P2Te2O9 [Cc], H_i, at the allowed chemical potentials that minimize its formation energy; r²SCAN with HSE06 band edges; formation energy with Fermi level at valence band top (charge +1) -1.88 eV; formation energy with Fermi level at valence band top (charge 0) 2.13 eV; formation energy with Fermi level at valence band top (charge -1) 5.35 eV
Sc2GeTe4 [C2/m], As_Ge, at the allowed chemical potentials that minimize its formation energy; r²SCAN+rVV10 with HSE06 band edges (remark: further charges may be stable); formation energy with Fermi level at valence band top (charge +1) 0.22 eV; formation energy with Fermi level at valence band top (charge 0) 0.88 eV; formation energy with Fermi level at valence band top (charge -1) 1.37 eV
K2ThSeS2 [C2/m], Y_Th, at the allowed chemical potentials that minimize its formation energy; r²SCAN+rVV10 with HSE06 band edges; formation energy with Fermi level at valence band top (charge +1) 0.43 eV; formation energy with Fermi level at valence band top (charge 0) 0.93 eV; formation energy with Fermi level at valence band top (charge -1) 1.99 eV
Y6WO12 [R-3], O_i, at the allowed chemical potentials that minimize its formation energy; r²SCAN with HSE06 band edges; formation energy with Fermi level at valence band top (charge +2) 0.72 eV; formation energy with Fermi level at valence band top (charge +1) 1.34 eV; formation energy with Fermi level at valence band top (charge 0) 2.48 eV; formation energy with Fermi level at valence band top (charge -1) 4.75 eV; formation energy with Fermi level at valence band top (charge -2) 6.13 eV
SrTe2F10 [C2/c], Va_F, at (0.06, 0.25, 0.55), Wyckoff 8f, defect E_form minimized over allowed chemical potentials; r²SCAN+rVV10 with HSE06 band edges (remark: further charges may be stable); formation energy with Fermi level at valence band top (charge +1) -2.36 eV
RbNaS [P4/nmm], Va_Rb, at the allowed chemical potentials that minimize its formation energy; r²SCAN+rVV10 with HSE06 band edges (remark: further charges may be stable); formation energy with Fermi level at valence band top (charge 0) 1.17 eV; formation energy with Fermi level at valence band top (charge -1) 1.94 eV
Na2PdO2 [Immm], Va_O, at the allowed chemical potentials that minimize its formation energy; r²SCAN with HSE06 band edges; formation energy with Fermi level at valence band top (charge 0) 1.15 eV; formation energy with Fermi level at valence band top (charge -1) 3.48 eV
ZrS3 [P21/m], As on S's site, site 2e at 0.03 0.25 0.83, in the growth that favours it most; r²SCAN+rVV10 with HSE06 band edges; formation energy with Fermi level at valence band top (charge +3) -0.12 eV; formation energy with Fermi level at valence band top (charge +2) -0.08 eV; formation energy with Fermi level at valence band top (charge +1) 0.41 eV; formation energy with Fermi level at valence band top (charge 0) 1.43 eV; formation energy with Fermi level at valence band top (charge -1) 2.75 eV
Ag3VSe3S [R3m], Va_S, at the allowed chemical potentials that minimize its formation energy; r²SCAN+rVV10 with HSE06 band edges (remark: further charges may be stable); formation energy with Fermi level at valence band top (charge 0) 1.03 eV
PoO2 (polonium dioxide) [Fm-3m], H_i, at the allowed chemical potentials that minimize its formation energy; r²SCAN with HSE06 band edges; formation energy with Fermi level at valence band top (charge +1) -1.03 eV; formation energy with Fermi level at valence band top (charge -1) 3.65 eV
Ca4SiN4 [P2_1/c], H_i, at the allowed chemical potentials that minimize its formation energy; r²SCAN with HSE06 band edges (remark: further charges may be stable); formation energy with Fermi level at valence band top (charge +1) -0.89 eV; formation energy with Fermi level at valence band top (charge -1) 2.12 eV
Sn(IO3)4 [P-1], interstitial Li, in equilibrium with the phases into which the crystal would decompose; r²SCAN+rVV10 with HSE06 band edges (remark: further charges may be stable); formation energy with Fermi level at valence band top (charge +1) -1.72 eV; formation energy with Fermi level at valence band top (charge 0) 1.31 eV
As2SO6 [P21212], interstitial As, in the growth that favours it most; r²SCAN+rVV10 with HSE06 band edges (remark: further charges may be stable); formation energy with Fermi level at valence band top (charge -3) 14.63 eV
HgTe [P3221], interstitial Te, in the growth that favours it most; r²SCAN+rVV10 with HSE06 band edges; formation energy with Fermi level at valence band top (charge +2) 0.90 eV; formation energy with Fermi level at valence band top (charge +1) 1.51 eV; formation energy with Fermi level at valence band top (charge 0) 1.52 eV; formation energy with Fermi level at valence band top (charge -2) 3.54 eV
vysotskite (palladium sulfide) [P4_2/m], H_i, at the allowed chemical potentials that minimize its formation energy; r²SCAN with HSE06 band edges; formation energy with Fermi level at valence band top (charge +1) 0.14 eV; formation energy with Fermi level at valence band top (charge 0) 0.98 eV
Zn2SnSiN4 [Pmn2_1], C_N, Wyckoff position 4b (0.22, 0.82, 0.89), chemical potentials fixed by the host's decomposition products; r²SCAN with HSE06 band edges; formation energy with Fermi level at valence band top (charge +1) 3.69 eV; formation energy with Fermi level at valence band top (charge 0) 3.50 eV; formation energy with Fermi level at valence band top (charge -1) 4.75 eV
beta-tin tetraborate, N_O, 4b site (0.22, 0.87, 0.27), under growth conditions most favorable to the defect; r²SCAN with HSE06 band edges (remark: further charges may be stable); formation energy with Fermi level at valence band top (charge 0) 1.80 eV; formation energy with Fermi level at valence band top (charge -1) 2.93 eV
Y6SeO12 [R-3], Y_i, at the chemical potentials of the host's decomposition phases; r²SCAN with HSE06 band edges (remark: further charges may be stable); formation energy with Fermi level at valence band top (charge +3) -0.14 eV; formation energy with Fermi level at valence band top (charge +2) 0.90 eV; formation energy with Fermi level at valence band top (charge +1) 1.71 eV
ordered Mg0.5Hg0.5S [P3m1], Li_Mg, at the allowed chemical potentials that minimize its formation energy; r²SCAN with HSE06 band edges; formation energy with Fermi level at valence band top (charge +3) -0.13 eV; formation energy with Fermi level at valence band top (charge +1) 0.62 eV; formation energy with Fermi level at valence band top (charge -1) 1.11 eV
RbSn2(PO4)3 [R-3], F on O's site, site 18f at 0.03 0.83 0.1, in the growth that favours it most; r²SCAN with HSE06 band edges; formation energy with Fermi level at valence band top (charge +1) -2.63 eV; formation energy with Fermi level at valence band top (charge 0) 1.90 eV; formation energy with Fermi level at valence band top (charge -1) 6.44 eV
Ge(SeO3)2 [P2_1/c], As_Ge, at the allowed chemical potentials that minimize its formation energy; r²SCAN with HSE06 band edges; formation energy with Fermi level at valence band top (charge +1) -2.58 eV; formation energy with Fermi level at valence band top (charge 0) 1.26 eV; formation energy with Fermi level at valence band top (charge -1) 4.68 eV
SiC (silicon carbide) [P3m1], Ti_Si, 1b position, (x, y, z) = (1/3, 2/3, 0.6), growth chemical potentials giving the defect its lowest E_form; r²SCAN with HSE06 band edges; formation energy with Fermi level at valence band top (charge 0) 2.35 eV
WMoTe2Se2 [P-6m2], interstitial H, in the growth that favours it most; r²SCAN+rVV10 with HSE06 band edges; formation energy with Fermi level at valence band top (charge +1) 0.29 eV; formation energy with Fermi level at valence band top (charge 0) 1.31 eV
La3YO6 [Ia-3], Va_O, at the allowed chemical potentials that minimize its formation energy; r²SCAN with HSE06 band edges (remark: further charges may be stable); formation energy with Fermi level at valence band top (charge +2) -6.32 eV; formation energy with Fermi level at valence band top (charge +1) -3.48 eV; formation energy with Fermi level at valence band top (charge 0) 0.46 eV